## Ba2Te2Se5 (space group Imma)
r²SCAN+rVV10 results
nearest neighbours (Te–Se): 2.47 Å
nearest neighbours (Ba–Se): 3.36 Å

## CsHg2UI6 (space group R-3)
r²SCAN+U results
electron mass (in the ab plane): 48 m_e

## DyH2I (space group No. 166)
r²SCAN+rVV10 results
field gradient Vzz (I): 11.1 ×10²¹ V/m²
field gradient's asymmetry (I): 0.00
quadrupole coupling size (I): 185 MHz
highest NQR line (I): 55.6 MHz

## SnGa3LaS7 (space group No. 14)
DFT (r2SCAN) results
energy above hull: 4 meV/atom
cohesive energy: 4.17 eV/atom
density: 3.96 g/cm³
formation energy with spin-orbit coupling: -1.132 eV/atom
measured: SnGa3LaS7 (monoclinic): density 4.052 g/cm³ (calculated from X-ray cell)

## PtLa3Si3 (space group No. 44)
DFT (r2SCAN) results
magnetisation: 0.042 T
spin polarisation at Fermi level: 23 %

## C4H12N2O8SeU (space group No. 12)
r²SCAN shifted to the HSE06 gap+SOC results
refractive index at 589 nm (at 28° from c): 1.63
refractive index at 589 nm (along b): 1.70
refractive index at 589 nm (at 34° from a): 1.70

## ScTaAg (space group P4/nmm)
DFT (r2SCAN) results
nearest neighbours (Ta–Ta): 2.76 Å
nearest neighbours (Sc–Ag): 2.90 Å

## Sc2RuAl (space group Fm-3m)
DFT (r2SCAN) results
states at the Fermi level per eV per atom of its element (Sc 3d): 0.48
states at the Fermi level per eV per atom of its element (Ru 4d): 0.52
states at the Fermi level per eV per atom of its element (Al 3p): 0.32